DFT results

Crystal  Symmetry  System  Functional  Remark  Result  measured
molybdenum diboride  No. 194  -  revPBE  -  calculated energy band gap 0.00 eV  MoB2 (hexagonal, P6/mmm): band gap 0 eV (metallic, no gap)
Ag$_{3}$CuCl$_{2}$Br$_{2}$  No. 166  P = 1 GPa  DFT-PBE  doubtful: the gap is so narrow that the bands may be crossed or inverted  calculated E$_{g}$^dir 0.057 eV  -